Computed values

- monoclinic hafnium dioxide [P21/c, no. 14], vacancy-silicon pair (VO–SiHf), on the O site with 3 Hf neighbours at a mean 2.08 Å, net spin 1 μB at charge +1 and 0 μB at charge 0, in a metastable form at charge +1: r²SCAN + one-dimensional multiphonon theory with HSE06 coupling (remark: one charge is never the lowest (negative U); near or past the s-wave limit, so it only shows fast capture; depends on where the coupling is taken; such values missed their lab check badly, and real capture can be far faster) electron trapping cross-section at 300 K, direct multiphonon mechanism, trap charge +1 before capture 7.9e-14 cm²
- O dangling bond singly back-bonded to Ge near the interface of GeO2 on an Ge(110) substrate, 1.6 Å into the amorphous GeO2 from interface 1: HISS (remark: one site in one model; one charge is only metastable; the defect moves or rebonds away from this site; a nearby site is lower; a lower state of another sort isn't counted; its rebonding leaves an atom further out short of a bond; the same calculation in HSE06 missed its lab check) (+1/0) charge transition level above the Ge VBM -0.82 eV
- Ni at the Σ7 [-111] symmetric tilt boundary with a (321) boundary plane in bcc Mo, one solute atom per 0.93 nm²: r2SCAN (remark: only its sign was checked against measurements) Rice-Wang strengthening energy per solute atom (positive = strengthening, negative = embrittling), solute in its most stable site on either fracture surface 0.09 eV, ΔW_sep per unit area with the solute on its preferred fracture surface, at the most stable site 0.02 J/m2
- iridium [Fm-3m, no. 225], Cu on one Ir site paired with O displaced from the center of a second, vacant Ir site, 108-site supercell, 3.34 Å apart, on lattice sites 3.85 Å apart, sharing 2 host neighbours, O beside 3 Ir: r2SCAN nearest O–Ir separation 2.00 angstrom, distance of the oxygen atom from its nominal lattice position 1.11 angstrom